Simulation summary

- TmAg3Cl6 (01-12) (R-3): r²SCAN γ_surf 0.18 J/m²
- titanium monoantimonide (TiSb) (P2_13), (100) surface: r²SCAN γ_surf 1.01 J/m²
- WB2S4 (10-12) (P-6): r2SCAN+rVV10 (remark: may be polar) γ_surf 1.19 J/m²
- Hf4N (P-3m1), (01-11) surface: r²SCAN γ_surf 1.94 J/m²
- Zr5Pt2In4 (201) (Pbam): r²SCAN γ_surf 1.58 J/m²
- ordered Na0.5Li0.5F (211) (P4/mmm): r²SCAN (remark: perhaps lowered by a distortion) γ_surf 0.42 J/m²
- PdCd15Ge8Si8P32 (100) (P-4): r²SCAN γ_surf 0.90 J/m²
- CsBaTa2O6F (001) (P4/mmm): r²SCAN γ_surf 0.28 J/m²
- Sc6Ta5Re3N16 (211) (Amm2): PBEsol γ_surf 2.49 J/m²
- CoNi3Si8 (Pm-3m), (221) surface, no spin: r²SCAN γ_surf 1.49 J/m²
- K2Ni2Si2O7 (10-11) (P-31m): r²SCAN γ_surf 0.74 J/m²
- sodium aluminum dioxide (NaAlO2) (Cm), (110) surface: r²SCAN γ_surf 1.23 J/m²
- RhBi2 (0001) (P31m): PBEsol γ_surf 0.27 J/m²
- SrZnSe2 (001) (Pnma): r²SCAN γ_surf 0.46 J/m²
- TiIr7 (110) (Fm-3m): r²SCAN γ_surf 3.03 J/m²
- LiLa3SnTe3 (Cc), (010) surface: r2SCAN+rVV10 γ_surf 0.81 J/m²
- Zr6CuAu2 (110) (I4/mmm): r²SCAN γ_surf 1.82 J/m²
- LaGa6 (021) (Cmcm): r²SCAN γ_surf 0.77 J/m²
- Ba4Ti2Nb10O17F2 (I4/mmm), (001) surface: r²SCAN γ_surf 0.25 J/m²
- La2MnN3 (101) (Immm): r2SCAN+rVV10 (remark: may be polar) γ_surf 1.37 J/m²
- CuMgZnTe3 (014) (P-1): r2SCAN+rVV10 γ_surf 0.30 J/m²
- Bi3Mn2SbSeS7 (10-3) (P2_1/m): r2SCAN+rVV10 γ_surf 0.52 J/m²
- δ-tungsten monocarbide (11-20): r²SCAN γ_surf 4.04 J/m² [expt.: WC (P-6m2): mean surface energy = 2.8 J/m²]
- ScZr4Co2Ni3Sn5 (11-2) (C2): r²SCAN γ_surf 1.71 J/m²
- Nb2N3 (001) (P-4m2): r²SCAN γ_surf 1.48 J/m²
- Pd5Tl3 (012) (Pmma): r²SCAN γ_surf 0.97 J/m²
- La15TcO16Se4S8 (001) (Pm): r²SCAN γ_surf 0.65 J/m²
- Ni8Al2Si (I4/mmm), (118) surface, no spin: r²SCAN γ_surf 2.23 J/m²
- Rh2IrS4 (C2/m), (001) surface: r2SCAN+rVV10 γ_surf 1.33 J/m²
- Mg3Rh2Cu2CdSb4 (203) (P-4m2): r2SCAN+rVV10 γ_surf 1.15 J/m²
- Sc2Zr5S13 (101) (P-1): r2SCAN+rVV10 γ_surf 0.53 J/m²
- SrLaAlZrO6 (R3), (02-21) surface: r²SCAN γ_surf 1.28 J/m²